HSE06-D3(BJ)//r2SCAN+rVV10 predicts that the etch step (*O)3Si(CH3) + HCl(g) → (*O)2SiCl(CH3) + *OH (HCl breaking the Si-O back bond) on a-SiO2 with 4.1 Si-CH3 groups/nm² (reaction site: Si, initial bonds to O: 1.61, 1.64 and 1.66 Å, to C: 1.84 Å, bond broken: 1.66 Å, cell area: 1.45 nm²) (remark: one patch of a glass that a learned potential made; one site of one small amorphous model) has a calculated band gap of the thin slab before the reaction step, including surface states of 6.96 eV, a highest occupied level of the slab relative to the vacuum level before reaction of -7.94 eV, a lowest unoccupied level of the slab relative to the vacuum level before reaction of -0.98 eV and a calculated E_gap (thin slab, incl. surface states, TS) of 6.31 eV.

r2SCAN with semicore states predicts that a Ga atom (bonded to 5 O at 1.81 to 2.12 Å) in amorphous InGaZnO4 cooled from the melt at 270 K/ps (pristine, quenched model 4) (remark: such values missed their lab check; a learned potential made the glass; the sign means little, as η is near 1) has a C_Q(⁷¹Ga) of -22.7 MHz.

optB88-vdW//rev-vdW-DF2 predicts that HCN* → CH* + N* on Ru(0001) with 5.9 × 10¹⁴ N atoms/cm² present beforehand (A = 1.02 nm²) (remark: not checked against measurements) has a reaction energy relative to isolated adsorbed species, without coadsorbate interactions of -0.29 eV.